DFT results

With RPBE, we obtain for N diffusion along the (11-21)[1-100] symmetric tilt grain boundary in hcp Ru (remark: the same calculation in r2SCAN missed its lab check) an energy of the segregated solute minus that at its most stable site in bulk Ru of -0.52 eV.